When the reaction Zn-O + H2O → Zn-OH + H-O of one molecule with one Zn-O bond in InGaZnO4 glass (at one 2.05 Å bond picked for a low transition state, with the attacked Zn bonded to 4 O, and the leaving O to 2 Ga and 2 Zn at angles of 99°, 113° and 126° to the bond, before the molecule comes) is calculated with r²SCAN+rVV10 (remark: a learned potential made the glass), the net atomic charge on the attacked Zn (Bader) is 1.31 e and the net Bader charge on the departing O is -1.29 e.